formula, symmetry, system, theory, remark, result
TaMoSe4, -, "sheet, +1.2% biaxial strain in its plane", SevenNet-l3i5 (machine-learned potential), -, "energy relative to the unstrained cell 3.611 meV/atom; mean in-plane stress, positive in tension 1.418 N/m"
cubic Ag, Fm-3m, "[110] axis strained by +3.6%, remaining dimensions unchanged", DFT (PBE), doubtful, energy relative to the unstrained cell 8.847 meV/atom
tetragonal HfZr2TiO8, I-4, "+1.5% (110) biaxial strain, out-of-plane dimension fixed", SevenNet-l3i5 (machine-learned potential), -, "energy relative to the unstrained cell 4.552 meV/atom; mean in-plane stress, positive in tension 3.983 GPa"
trigonal SnSi2C3, P3m1, -2% isotropic strain within the (0001) plane, PET-OMAD-S (machine-learned potential), -, "energy relative to the unstrained cell 13.33 meV/atom; mean in-plane stress, positive in tension -8.934 GPa"
trigonal Zn2SSe, P3m1, -1% isotropic strain within the (0001) plane, PET-OMat-S (machine-learned potential), -, "energy relative to the unstrained cell 1.808 meV/atom; mean in-plane stress, positive in tension -1.342 GPa"
monoclinic HfTiO4, C2/m, +4.5% [010]/[001] shear strain, PET-MAD-S 1.6 (machine-learned potential), -, energy relative to the unstrained cell 3.443 meV/atom; shear stress 1.981 GPa
trigonal Cd3S2Se, P3m1, -2% isotropic strain within the (10-10) plane, Stillinger-Weber (force field), -, "energy relative to the unstrained cell 8.221 meV/atom; mean in-plane stress, positive in tension -2.615 GPa"
wurtzite ZnO, P63mc, "+3% (11-20) biaxial strain, out-of-plane dimension fixed", DFT (PBE), -, "energy relative to the unstrained cell 18.29 meV/atom; mean in-plane stress, positive in tension 7.652 GPa"
orthorhombic LiInSn2O6, Pmm2, -0.5% isotropic strain within the (001) plane, MACE-MPA-0+D3(BJ) (machine-learned potential), -, "energy relative to the unstrained cell 0.441 meV/atom; mean in-plane stress, positive in tension -1.023 GPa"
IrMoO5, Pmma, +1.2% shear strain between [001] and [010], PET-MAD-S 1.6 (machine-learned potential), -, energy relative to the unstrained cell 0.388 meV/atom; shear stress 0.864 GPa
orthorhombic InAlAsSb, Pmm2, -1.5% isotropic strain within the (100) plane, PET-OMAD-S (machine-learned potential), -, "energy relative to the unstrained cell 3.703 meV/atom; mean in-plane stress, positive in tension -1.405 GPa"
monoclinic LaLuTa2O8, C2, -2.4% isotropic strain within the (100) plane, DFT (PBEsol), -, "energy relative to the unstrained cell 14.03 meV/atom; mean in-plane stress, positive in tension -7.500 GPa"
HfTaSSe3, -, "free-standing 2D crystal, both in-plane lattice constants changed by +1.6%", PET-MAD-S 1.6 (machine-learned potential), -, "energy relative to the unstrained cell 5.483 meV/atom; mean in-plane stress, positive in tension 1.405 N/m"
orthorhombic PtSn4, Ccce, uniaxial strain ∥ [001]: +1.5%, DFT (PBEsol), "doubtful: the k-mesh, or the interpolation on it, may be too coarse", "energy relative to the unstrained cell 1.674 meV/atom; uniaxial stress, positive in tension 1.635 GPa"
tetragonal Fe13Co3, P4/mmm, -1.5% isotropic strain within the (001) plane, SevenNet-0 (machine-learned potential), -, "energy relative to the unstrained cell 1.250 meV/atom; mean in-plane stress, positive in tension -1.011 GPa"
ZrTaC2, Pmm2, "+1% biaxial strain in the (010) plane, other dimensions held", MACE-MPA-0 (machine-learned potential), -, "energy relative to the unstrained cell 4.399 meV/atom; mean in-plane stress, positive in tension 5.472 GPa"